Simulation summary

TiF4 adsorbed on Al-terminated γ-TiAl(110) precovered with 3.7 CH3CH(CH2)CH3 per nm², 1.37 nm² cell
functional: RPBE//rev-vdW-DF2
remark: the same calculation in rev-vdW-DF2 missed its lab check on clean surfaces; the surface itself rearranges; may include a further rebuilding of the surface
E_ads (negative if bound): -0.12 eV
E_ads − E_ads(clean surface), positive if weaker: 1.37 eV

Hf(NMe2)4 adsorbed on GaN(10-10), with one F on each top Ga and one H on each top N, coverage 1.01 per nm², intact
functional: RPBE-D3//r2SCAN+rVV10
remark: not checked against measurements; at best metastable, as a reacted form is lower in r2SCAN+rVV10
adsorption energy E_ads (negative = exothermic): -1.17 eV

N2 adsorbed on the Mo(110) surface with 2.3 preadsorbed acetylacetonate ligands per nm², 1.75 nm² cell, acac: acetylacetonate
functional: rev-vdW-DF2
remark: this method missed its lab check on clean surfaces; the layer rearranges into a higher form than its reference, and a lower one may exist; the layer has a lower arrangement that the search missed
E_ads (negative if bound): -1.25 eV

H2 on Si-terminated NiSi2(111) with 15.6 preadsorbed Si atoms per nm², 1.15 nm² cell
functional: optB88-vdW//rev-vdW-DF2
remark: the same calculation in rev-vdW-DF2 missed its lab check on clean surfaces
E_ads (negative if bound): -0.05 eV
E_ads − E_ads(clean surface), positive if weaker: 0.01 eV

Al(hfac)Cl2 adsorbed on Al/Cu-terminated η2-CuAl(001) (axes b < c < a), hfac: hexafluoroacetylacetonate
functional: optB88-vdW//rev-vdW-DF2
remark: the same calculation in rev-vdW-DF2 missed its lab check
E_ads (negative if bound): -3.42 eV
E_f vs. Al(s), HCl(g), H2O(g), CH4(g), HF(g) and H2(g): 1.82 eV

Al(C2H5)I2 on Al-terminated D0₂₃-ZrAl3(110)
functional: RPBE//rev-vdW-DF2
remark: the same calculation in rev-vdW-DF2 missed its lab check; some starts fell apart, so it may be short-lived
E_ads (negative if bound): -1.11 eV
reaction energy to form it from solid aluminum and gaseous CH4, HI and H2: -1.43 eV

NbI5 adsorbed on Si-terminated NbSi2(10-12) precovered with 9.8 H per nm², 1.53 nm² cell
functional: rev-vdW-DF2
remark: this method missed its lab check on clean surfaces; the surface itself rearranges; the layer rearranges into a higher form than its reference, and a lower one may exist
E_ads (negative if bound): -2.38 eV

Si2H6 at the clean hexagonal La2O3(0001) surface, coverage 0.83 per nm², intact
functional: rev-vdW-DF2//r2SCAN+rVV10
remark: not checked against measurements; at best metastable, as a reacted form is lower in r2SCAN+rVV10
adsorption energy E_ads (negative = exothermic): -0.47 eV

hexafluorobutadiene adsorbed on Ge(100)-(2×1), with one Cl on each dimer atom, coverage 0.78 per nm², intact
functional: r2SCAN+rVV10
remark: not checked against measurements
adsorption energy E_ads (negative = exothermic): -0.34 eV

SiH2Cl2 on Cl- and NH-terminated β-Si3N4(0001) (6.0 and 6.0 per nm², respectively), coverage 0.67 per nm², intact
functional: rev-vdW-DF2//r2SCAN+rVV10
remark: not checked against measurements
adsorption energy E_ads (negative = exothermic): -0.22 eV

ZnEt2 adsorbed on fluorinated MgO(111), with 13.1 bridging F per nm², coverage 1.09 per nm², intact
functional: r2SCAN+rVV10
remark: not checked against measurements
adsorption energy E_ads (negative = exothermic): -0.42 eV

SiH4/PtSi(011) (b < a < c setting, Si-terminated) with 15.8 Si/nm² preadsorbed, 1.58 nm² cell
functional: RPBE//rev-vdW-DF2
remark: the same calculation in rev-vdW-DF2 missed its lab check on clean surfaces; the search may have missed a lower arrangement of the layer
E_ads (negative if bound): 0.13 eV
E_ads − E_ads(clean surface), positive if weaker: 0.01 eV

Ir(Me-amd)(CO)2 adsorbed on Ir(111) precovered with 11.2 Al per nm², 1.61 nm² cell, Me-amd: N,N'-dimethylacetamidinate
functional: r2SCAN+rVV10//rev-vdW-DF2
remark: the same calculation in rev-vdW-DF2 missed its lab check on clean surfaces; the surface itself rearranges; an adsorbed state may be short-lived; the search may have missed a lower arrangement of the layer
E_ads (negative if bound): -4.65 eV

CH4 adsorbed on Si-terminated Mo3Si(110) precovered with 7.4 CH3 per nm², 1.35 nm² cell
functional: r2SCAN+rVV10//rev-vdW-DF2
remark: the same calculation in rev-vdW-DF2 missed its lab check on clean surfaces; the layer has a lower arrangement that the search missed
E_ads (negative if bound): -0.13 eV
E_ads − E_ads(clean surface), positive if weaker: 0.04 eV

HNMe2 adsorbed on fluorinated monoclinic ZrO2(001), with 7.5 bridging F per nm², coverage 0.93 per nm², intact
functional: ωB97M-V//r2SCAN+rVV10
remark: not checked against measurements
adsorption energy E_ads (negative = exothermic): -1.73 eV

(CH3)2NNH2 adsorbed on Ru(0001) precovered with 0.6 cymene per nm², 1.59 nm² cell, cymene: p-cymene
functional: RPBE//rev-vdW-DF2
remark: the same calculation in rev-vdW-DF2 missed its lab check on clean surfaces
E_ads (negative if bound): -0.18 eV

AlH3(N(CH3)3) adsorbed on Al/Ni-terminated NiAl(110) precovered with 0.6 iPr-amd per nm², 1.64 nm² cell, iPr-amd: N,N'-diisopropylacetamidinate
functional: optB88-vdW//rev-vdW-DF2
remark: the same calculation in rev-vdW-DF2 missed its lab check on clean surfaces
E_ads (negative if bound): -1.83 eV

RuCp2 adsorbed on bare diamond(100), with symmetric dimers (2×1), coverage 0.99 per nm², intact
functional: ωB97M-V//r2SCAN+rVV10
remark: the same calculation in r2SCAN+rVV10 missed its lab check; partly dissociated, with a bond stretched by over 18%; at best metastable, as a reacted form is lower in r2SCAN+rVV10
adsorption energy E_ads (negative = exothermic): -3.98 eV

SiHCl3 on Ni/Si-terminated NiSi(111) with 0.6 iPr-dad nm⁻² preadsorbed, 1.54 nm² cell, iPr-dad: 1,4-diisopropyl-1,4-diazabutadiene
functional: r2SCAN+rVV10//rev-vdW-DF2
remark: the same calculation in rev-vdW-DF2 missed its lab check on clean surfaces
E_ads (negative if bound): -0.51 eV

Si-terminated tetragonal MoSi2(112) with 4.0 PF3 per nm² preadsorbed plus adsorbed atomic Cl, 1.24 nm² cell
functional: rev-vdW-DF2
remark: this method missed its lab check on clean surfaces; the surface itself rearranges; the layer rearranges into a lower form than its reference; an adsorbed state may be short-lived; the layer has a lower arrangement that the search missed; the search may have missed a lower arrangement of the layer
E_ads (negative if bound): -3.94 eV

SiHMe3 adsorbed on bare rutile SnO2(110), coverage 0.78 per nm², intact
functional: r2SCAN+rVV10
remark: not checked against measurements; depends on the slab's thickness; at best metastable, as a reacted form is lower in r2SCAN+rVV10
adsorption energy E_ads (negative = exothermic): -1.32 eV

HCHO surface species on a Ni2Al3(10-11) slab with aluminum termination
functional: r2SCAN+rVV10//rev-vdW-DF2
remark: the same calculation in rev-vdW-DF2 missed its lab check
E_ads (negative if bound): -2.79 eV
formation energy relative to CH4(g), H2O(g) and H2(g): -0.18 eV

NH2 at the OH-terminated Si(111) surface, one OH per topmost Si, coverage 0.87 per nm², intact
functional: ωB97M-V//r2SCAN+rVV10
remark: not checked against measurements; an idealized termination
adsorption energy E_ads (negative = exothermic): -1.91 eV

Si-terminated tetragonal WSi2(112) with 4.0 N(CH3)2 per nm² preadsorbed plus adsorbed atomic I, 1.24 nm² cell
functional: RPBE//rev-vdW-DF2
remark: the same calculation in rev-vdW-DF2 missed its lab check on clean surfaces
E_ads (negative if bound): -1.73 eV
E_ads − E_ads(clean surface), positive if weaker: 0.62 eV

MoO2Cl2 on the As-dimer-terminated GaAs(100)-(2×2) surface with one H on each dimer, coverage 0.78 per nm², intact
functional: HSE06-D3//r2SCAN+rVV10
remark: not checked against measurements
adsorption energy E_ads (negative = exothermic): -1.13 eV

Pt(MeCp)Me3 adsorbed on θ-TaN(0001), with a full layer of NH in the places of the next N, coverage 1.12 per nm², intact
functional: rev-vdW-DF2
remark: not checked against measurements; an idealized termination
adsorption energy E_ads (negative = exothermic): -0.62 eV

SiHCl3 adsorbed on Si-terminated MnP-type RhSi(011) (axes b < a < c) precovered with 3.8 PF3 per nm², 1.58 nm² cell
functional: rev-vdW-DF2
remark: this method missed its lab check on clean surfaces
E_ads (negative if bound): -0.39 eV

CO/CoAl(110) adsorption system (Al/Co-terminated, 6.6 AlCl/nm² preadsorbed), 0.91 nm² cell
functional: r2SCAN+rVV10//rev-vdW-DF2
remark: the same calculation in rev-vdW-DF2 missed its lab check on clean surfaces; the slab's lower magnetic state isn't used
E_ads (negative if bound): -2.42 eV
E_ads − E_ads(clean surface), positive if weaker: 0.10 eV

Co(CO)3(NO) adsorbed on Si-terminated CoSi2(111) precovered with 5.4 I per nm², 1.12 nm² cell
functional: RPBE//rev-vdW-DF2
remark: the same calculation in rev-vdW-DF2 missed its lab check on clean surfaces
E_ads (negative if bound): 0.42 eV
E_ads − E_ads(clean surface), positive if weaker: 0.21 eV

CoCp2 adsorbed on amorphous Al2O3 with 7.2 F per nm², coverage 0.90 per nm², intact
functional: RPBE-D3//r2SCAN+rVV10
remark: not checked against measurements; one small patch, and a learned potential made the glass; the surface is metastable, as it has a lower form
adsorption energy E_ads (negative = exothermic): -1.26 eV

BCl3 adsorbed on bare GaP(110), coverage 0.80 per nm², intact
functional: rev-vdW-DF2//r2SCAN+rVV10
remark: the same calculation in r2SCAN+rVV10 missed its lab check
adsorption energy E_ads (negative = exothermic): -1.31 eV

phenylamine adsorbed on an unpassivated gold (111) surface, coverage 0.86 per nm², intact
functional: vdW-DF2
remark: the same calculation in r2SCAN+rVV10 missed its lab check; the real surface's reconstruction is left out
adsorption energy E_ads (negative = exothermic): -0.76 eV